orthorhombic NaLi2Ba3SbBi2 (No. 46) was studied in SevenNet-l3i5 (machine-learned potential), where its GH equals 9.53 GPa, its Young's modulus (Voigt–Reuss–Hill average) equals 25.58 GPa, its ω_max(Γ) of the simulation cell equals 235.4 cm^-1, its energy difference ΔE with respect to the Amm2 ordered configuration equals 2.305 meV per atom, its Poisson's ratio (Voigt–Reuss–Hill average) equals 0.343 and its longitudinal wave velocity of the polycrystalline aggregate equals 2.757 km s⁻¹.